First-principles data

PET-OMAD-S (machine-learned potential) run on CdZnSSe (P3m1), at 4 GPa finished: lowest zone-center optical phonon frequency (negative if imaginary) = 27.24 1/cm
LDA run on Hf3S4Se2 (P-3m1) finished: enthalpy of formation = -1.6 eV atom⁻¹
rev-vdW-DF2 run on InSc5N6 (Cm) finished: effective mass of electrons = 0.55 mₑ
r2SCAN run on Pt2Pd3Ge2Si3 (P3m1), at 5 GPa finished: lattice parameter a = 3.632 Å, lattice constant c = 14.23 Å, density = 9.589 g/cm³, average distance from each atom to its closest neighbor = 2.437 Å, min. Si–1NN distance = 2.303 Å, largest Si–ligand distance in the first coordination shell = 2.807 Å